Simulation summary

When Mg3LiCu2 (space group P4/mmm) (on the lattice of Mg3LiAg2) is calculated with MN12-SX, the density of states within about 0.2 eV of the Fermi level is 0.297 states/eV per atom.

We ran DFT-PBEsol on MgCd3S3Se (space group Pmmm) and found that its density of states within about 0.2 eV of the Fermi level is 0.098 states/eV per atom.

We ran r²SCAN+SOC on URhGa5 (space group P4/mmm, #123) (uniaxial strain ε = +2.4% along [100]) and found that its density of states within about 0.2 eV of the Fermi level is 0.662 states/eV per atom.

We ran SCAN on VB2 (space group R-3m, #166) (keeping the CrB2 lattice) and found that its density of states within about 0.2 eV of the Fermi level is 0.156 states/eV per atom.

When Sc2Fe2Al (space group Immm, #71) is calculated with PBEsol+SOC, the density of states within about 0.2 eV of the Fermi level is 0.924 states/eV per atom, the largest spin moment on one atom is 1.206 μB and the largest orbital moment on one atom, in size is 0.045 μB.

We ran rMS-RPBEl on Sn3Zn2SeTe4 (space group R3m, #160) and found that its density of states within about 0.2 eV of the Fermi level is 0.153 states/eV per atom.

When Ti4TaAl5 (space group P4/mmm) is calculated with DFT-PBEsol, the density of states within about 0.2 eV of the Fermi level is 0.807 states/eV per atom.

We ran DFT (LDA) on Ag3Cu2NiSn2 (space group R3m) and found that its density of states within about 0.2 eV of the Fermi level is 0.340 states/eV per atom.